r²SCAN run on Hf4Pd15Au (P4/mmm) finished: volume = 15.8 Å³/atom
r²SCAN run on Sr2MgAl (P4/mmm) finished: volume = 33.7 Å³/atom
r2SCAN+rVV10 run on Na3Ce3PuS8 (R-3m) finished: volume = 25.4 Å³/atom
r²SCAN run on Y3CuGa12 (P4/mmm) finished: volume = 18.3 Å³/atom
r²SCAN run on Pd5Ag7 (C2/m) finished: volume = 16.2 Å³/atom
r²SCAN run on LiCa2CuH6 (Fm-3m) finished: volume = 9.4 Å³/atom
r²SCAN run on Ti2NiIr9 (P4/mmm) finished: volume = 14.0 Å³/atom
r2SCAN+U+rVV10 run on Rb2WBr2Cl4 (I4/mmm) finished: volume = 29.0 Å³/atom
r²SCAN run on Ti2RhIr (Fm-3m) finished: volume = 14.9 Å³/atom
r2SCAN+rVV10 run on Rb4AmO4 (C2/m) finished: volume = 28.0 Å³/atom
r²SCAN run on Sc2MnRh3 (P-3m1) finished: volume = 15.6 Å³/atom
r2SCAN+rVV10 run on C12H28Br12Cu6N4Pb (R-3) finished: volume = 12.9 Å³/atom
r2SCAN+U run on Na2YPuO4 (P2/m) finished: volume = 14.4 Å³/atom
r²SCAN run on skutterudite PrOs4As12 finished: volume = 18.5 Å³/atom
r²SCAN run on TiRuTe (F-43m) finished: volume = 18.9 Å³/atom
r²SCAN run on RhPt6Cu (P4/mmm) finished: volume = 14.7 Å³/atom